Computed values

compound	space group	case	functional	remark	minimum Li–P interatomic distance in charge state +2 [Å]	lithium displacement from the lattice site in the +2 charge state [Å]	minimum Li–P interatomic distance in charge state -1 [Å]	lithium displacement from the lattice site in the -1 charge state [Å]	minimum Li–P interatomic distance in charge state -2 [Å]	lithium displacement from the lattice site in the -2 charge state [Å]
ordered In₀.₅Al₀.₅P	No. 115	Li atom occupying an Al lattice site (Li_Al)	DD-RSH-CAM	this charge state isn't settled	2.59	2.65	2.39	0.03	2.41	0.01